Computed values

Within DFT (PBEsol), HfCo6Ge4Si2 in P-6m2 is found to have a D(E) averaged from about 0.4 eV below to about 0.4 eV above E_F of 0.674 states/eV per atom.